RPA+rSE@PBEsol//r²SCAN+rVV10 predicts that EtSH adsorbed on dried amorphous SiO2, with strained, exposed Si and 1.4 free OH per nm² (undissociated, 0.69 molecules/nm²) (remark: the same calculation in CCSD(T)-corrected RPA+rSE missed its lab check; one small patch, and a learned potential made the glass; the surface is metastable, as it has a lower form; at best metastable, as a reacted form is lower in r2SCAN+rVV10) has an adsorption energy (negative if bound) of -0.99 eV.